With r2SCAN+U+rVV10, we obtain for MgV3I8 [C2/m] a volume of 33.1 Å³/atom.